With r²SCAN, we obtain for stannite CZTS an effective mass of the hole polaron of 0.74 mₑ.
Calculations on BiLaO2S (P21/m, No. 11) with r²SCAN yield an effective mass of the hole polaron of 2.9 mₑ.
With r²SCAN+rVV10 and r²SCAN, we obtain for SiSeS (Cmmm, No. 65) an effective mass of the hole polaron of 1.8 mₑ.
With r²SCAN, we obtain for ZnGa4As4S (R3m) an effective mass of the hole polaron of 0.55 mₑ.
With r²SCAN+rVV10 and r²SCAN, we obtain for tetraindium triselenide (Pnnm, No. 58) an effective mass of the hole polaron of 0.36 mₑ.
With r²SCAN, we obtain for Ag2GeS3 (Cmc21, No. 36) an effective mass of the hole polaron of 1.3 mₑ.
With r²SCAN, we obtain for defect chalcopyrite mercury thiogallate (I-4, No. 82) an effective mass of the hole polaron of 1.8 mₑ.
Calculations on CdSbS2Cl (Pnma, No. 62) with r²SCAN yield an effective mass of the hole polaron of 5.4 mₑ.
With r²SCAN+rVV10 and r²SCAN, we obtain for InTeSe (P21/c, No. 14) an effective mass of the hole polaron of 0.54 mₑ.
Calculations on TiAuIn (F-43m) with r²SCAN yield an effective mass of the hole polaron of 1.7 mₑ.
Calculations on In2Cu2SiS6 (Cc, No. 9) with r²SCAN yield an effective mass of the hole polaron of 2.0 mₑ.
With r²SCAN, we obtain for Cu2InGaSe4 (I-4) an effective mass of the hole polaron of 0.78 mₑ.
With r²SCAN+rVV10 and r²SCAN, we obtain for AgCu3In4Te8 (P1) an effective mass of the hole polaron of 0.51 mₑ.
With r²SCAN+rVV10 and r²SCAN, we obtain for 1T-hafnium disulfide an effective mass of the hole polaron of 1.3 mₑ.
With r²SCAN, we obtain for lithium metaborate (I-42d, No. 122) an effective mass of the hole polaron of 4.6 mₑ.
Calculations on Zn2Cd2TeSe3 (C2, No. 5) with r²SCAN+rVV10 and r²SCAN yield an effective mass of the hole polaron of 0.51 mₑ.